Simulation summary

Ag₃In₂Sn (P4/mmm, #123), Pb incorporated on the In sublattice, 1/8 substitution
functional: PBEsol
N(E) within ~0.4 eV of EF: 0.352 states/eV per atom

TiPtSe₃Te, As incorporated on the Te sublattice in a sheet, dopant: As, 25%
functional: PBEsol
N(E) within ~0.4 eV of EF: 0.226 states/eV per atom

Ti₄NbN₅ (Immm, #71)
functional: LDA
N(E) within ~0.4 eV of EF: 0.414 states/eV per atom

Si3CGe2 (I-4m2), neutral C vacancy, 30-atom cell
functional: PBEsol
N(E) within ~0.4 eV of EF: 0.205 states/eV per atom

Ni₄HfZrSi₄ (Cmmm, #65)
functional: PBEsol
N(E) within ~0.4 eV of EF: 0.545 states/eV per atom

B2 YCu
functional: WC
N(E) within ~0.4 eV of EF: 0.726 states/eV per atom

WMoSi₄ (Cmme, #67), Ge incorporated on the Si sublattice (next to 1 Mo, 5 Si and 4 W), dopant: Ge, 12.5%
functional: PBEsol
N(E) within ~0.4 eV of EF: 0.136 states/eV per atom

MnFe₃ (P4/mmm, #123), neutral Fe vacancy defect (next to 4 Fe and 4 Mn), supercell of 32 atoms
functional: r²SCAN
N(E) within ~0.4 eV of EF: 0.754 states/eV per atom
spin polarization around the Fermi energy: 12.44 %
net μ_spin per cell: 62.43 μ_B
maximum site-projected spin moment: 2.764 μ_B

CaLaCd2 (Fm-3m)
functional: WC
N(E) within ~0.4 eV of EF: 0.716 states/eV per atom

NbAsP (C2/m), Se substituting for P, 1 in 12
functional: PBEsol
N(E) within ~0.4 eV of EF: 0.186 states/eV per atom

Ti₆TaVC₄ (Cm, #8), W incorporated on the Ti sublattice (site 4 of 4), 1/12 substitution
functional: r²SCAN
N(E) within ~0.4 eV of EF: 0.642 states/eV per atom

TaSi₄C₅ (P3m1, #156), In incorporated on the Si sublattice (site 4 of 4), 1/28 substitution
functional: r²SCAN
N(E) within ~0.4 eV of EF: 0.176 states/eV per atom

Mg14SnSb (Amm2)
functional: PBEsol
remark: doubtful
N(E) within ~0.4 eV of EF: 0.383 states/eV per atom

Hf2Au (I4/mmm)
functional: PBE
N(E) within ~0.4 eV of EF: 0.492 states/eV per atom

CoCu₂Al (P4mm, #99), Pt incorporated on the Cu sublattice (next to 2 Al, 4 Co and 8 Cu), 1/16 substitution
functional: r²SCAN
N(E) within ~0.4 eV of EF: 0.550 states/eV per atom
spin polarization around the Fermi energy: -35.99 %
net μ_spin per cell: 6.999 μ_B
maximum site-projected spin moment: 1.059 μ_B

Hf₂Sn₂S₃Te₃Se₂ (Pm, #6)
functional: r2SCAN+D3(BJ)
N(E) within ~0.4 eV of EF: 0.177 states/eV per atom
ΔH_mix relative to Hf₂Sn₂S₃Se₅ (Pm) and Hf₂Sn₂S₃Te₅ (Pm): 9.090 meV per atom

iron monotelluride (Cmme, #67), Ga incorporated on the Fe sublattice, 1-in-16 doping, with -2.4% equibiaxial strain parallel to (001)
functional: LDA
N(E) within ~0.4 eV of EF: 0.908 states/eV per atom
spin polarization around the Fermi energy: -1.34 %
net μ_spin per cell: 1.623 μ_B
maximum site-projected spin moment: 1.789 μ_B

rock-salt indium mononitride, neutral native In interstitial, supercell of 32 atoms
functional: PBEsol
remark: doubtful
N(E) within ~0.4 eV of EF: 0.162 states/eV per atom

Ta₃AlCN₃ (Pmm2, #25)
functional: PBE
N(E) within ~0.4 eV of EF: 0.294 states/eV per atom

Li₃TlTe₃ (Pm3̄m, #221)
functional: r2SCAN+rVV10
N(E) within ~0.4 eV of EF: 0.345 states/eV per atom

Ag5HgSn2 (Pm), Cd substituting for Sn (site 1 of 2), 1 in 8
functional: LDA
N(E) within ~0.4 eV of EF: 0.261 states/eV per atom

TaWS₂Se₂ (P3m1, #156)
functional: r2SCAN+rVV10
N(E) within ~0.4 eV of EF: 0.351 states/eV per atom

Zr₂S₃Se (P3m1, #156)
functional: LDA
N(E) within ~0.4 eV of EF: 0.310 states/eV per atom

A15 trichromium silicide, As incorporated on the Si sublattice, dopant: As, 25%
functional: TPSS
N(E) within ~0.4 eV of EF: 0.714 states/eV per atom

LuGa3 (Pm-3m)
functional: SCAN
remark: doubtful
N(E) within ~0.4 eV of EF: 0.304 states/eV per atom

Ti₂CSn MAX phase (P6₃/mmc, #194), Pb incorporated on the Sn sublattice, 1/8 substitution
functional: PBE
N(E) within ~0.4 eV of EF: 0.489 states/eV per atom

GaPb3 (P63/mmc)
functional: LAK
N(E) within ~0.4 eV of EF: 0.536 states/eV per atom

Ta₅AuS (F4̄3m, #216), P incorporated on the S sublattice, 1/4 substitution
functional: rev-vdW-DF2
N(E) within ~0.4 eV of EF: 0.582 states/eV per atom

dhcp aluminium (P6₃/mmc, #194)
functional: LDA
N(E) within ~0.4 eV of EF: 0.421 states/eV per atom

zirconium(III) bromide (P6₃/mcm, #193), neutral Br vacancy defect, supercell of 24 atoms
functional: r²SCAN
remark: doubtful
N(E) within ~0.4 eV of EF: 0.345 states/eV per atom

tungsten mononitride (P6₃/mmc, #194), Mn incorporated on the W sublattice (site 1 of 2), 1/16 substitution
functional: PBEsol
N(E) within ~0.4 eV of EF: 0.369 states/eV per atom
spin polarization around the Fermi energy: 10.90 %
net μ_spin per cell: 2.835 μ_B
maximum site-projected spin moment: 2.934 μ_B

silver tetrathioarsenate (P4̄3m, #215), Si incorporated on the As sublattice, 1/4 substitution
functional: LDA
remark: doubtful
N(E) within ~0.4 eV of EF: 0.225 states/eV per atom